According to HSE06, PaOI (C2/m) has a sizes of the largest moments within atomic spheres (Pa) of 0.74 μB.
At the HSE06 level, KNa2UF6 (R3, No. 146) shows a sizes of the largest moments within atomic spheres (U) of 2.46 μB.